Computed values

| formula | space group | system | method | remark | result |
|---|---|---|---|---|---|
| Na2Ta2Se3S | No. 156 | - | LDA | - | orientationally averaged effective hole mass (harmonic average) 0.677 m_e |
| α-silver gallium oxide | No. 166 | +0.75% isotropic strain within the (0001) plane | GLLB-SC | doubtful | orientationally averaged effective hole mass (harmonic average) 1.038 m_e |
| strontium nitride | No. 12 | uniaxial strain ε = -3% along [100] | r²SCAN | - | orientationally averaged effective hole mass (harmonic average) 1.487 m_e; strain-induced change in total energy 2.430 meV per atom; uniaxial stress σ (positive in tension) -1.224 GPa |
| calcium zirconium selenide | No. 62 | with the lattice vectors of SrZrSe3 | r²SCAN | - | orientationally averaged effective hole mass (harmonic average) 0.617 m_e |
| C3H9IPb | No. 11 | - | rVV10 | doubtful | orientationally averaged effective hole mass (harmonic average) 3.292 m_e |
| ScZrTaO6 | No. 102 | - | GGA-PBEsol | - | orientationally averaged effective hole mass (harmonic average) 2.034 m_e |
| W2MoSe3STe2 | No. 1 | ordered, space group P1, 46% unlike pairs | r2SCAN+D3(BJ) | - | orientationally averaged effective hole mass (harmonic average) 0.935 m_e; energy measured from that of the Cm ordering with an unlike-pair fraction of 42% 4.952 meV per atom |
| AlNF | No. 12 | - | r2SCAN+rVV10 | doubtful: the gap is so narrow that the bands may be inverted | orientationally averaged effective hole mass (harmonic average) 0.146 m_e |
| Sr3NiO4 | Pm-3m | on the lattice of Sr3PbO4 | HSE | - | orientationally averaged effective hole mass (harmonic average) 0.950 m_e; largest on-site spin moment 1.784 μB |
| YInCl6 | No. 15 | - | LDA | doubtful | orientationally averaged effective hole mass (harmonic average) 1.951 m_e |
| Y4HfZr3O14 | No. 166 | - | r²SCAN | doubtful | orientationally averaged effective hole mass (harmonic average) 0.910 m_e |
| KLaSn2O6 | No. 121 | - | r²SCAN | doubtful | orientationally averaged effective hole mass (harmonic average) 1.485 m_e |
| CsLiZrF6 | No. 149 | (0001) biaxial strain, ε_∥ = +3%, ε_⊥ = 0 | SG4 | - | orientationally averaged effective hole mass (harmonic average) 3.557 m_e |
| Ga2TeSe4 | No. 87 | - | GLLB-SC | - | orientationally averaged effective hole mass (harmonic average) 1.219 m_e |
| C6H16B2Cl4N2 | No. 2 | +4.5% isotropic strain within the (001) plane | rVV10 | doubtful | orientationally averaged effective hole mass (harmonic average) 4.601 m_e |
| C6H8FNTe2 | No. 76 | - | r2SCAN+D3(BJ)-ATM | - | orientationally averaged effective hole mass (harmonic average) 2.198 m_e |